Calculated properties

| Formula | Symmetry | Case | Method | Remark | Result |
|---|---|---|---|---|---|
| CoAgCu2 | Pmm2 | +1.6% uniaxial strain along [001], other dimensions held | PET-OMat-S (machine-learned potential) | - | energy relative to the unstrained structure 1.619 meV per atom; uniaxial stress (tension positive) 2.419 GPa |
| Cd6SSe4Te | P3m1 | - | GGA-PBE | doubtful | G_Hill 12.59 GPa; VRH-averaged elastic modulus E 34.43 GPa; stiffness matrix element C11 60.33 GPa; stiffness matrix element C12 39.14 GPa; stiffness matrix element C13 30.26 GPa; stiffness matrix element C33 69.99 GPa |
| AlB2-type molybdenum diboride | - | sheared by +0.75% between the [0001] and [11-20] axes | r²SCAN | - | mean nearest-neighbour distance 1.963 Å; min. B–1NN distance 1.743 Å; first-shell B bond distance (max.) 1.744 Å |
| CoNiGeSi | Pmn2_1 | -2.4% (001) biaxial strain | GGA-PBE | - | mean atomic volume 12.4 Å³/atom |